First-principles data

Crystal; Symmetry; Case; Functional; Result
orthorhombic RbCuCoF7; Imma, orthorhombic; -; r2SCAN+U; "density 3.93 g/cm³; energy relative to the most stable decomposition products 28 meV atom⁻¹"
monoclinic Pt5P2; C2/c, monoclinic; without spin polarization; PBE; "density 14.95 g/cm³; cohesive energy per atom 5.27 eV atom⁻¹; DOS at the Fermi level 0.32 per eV per atom"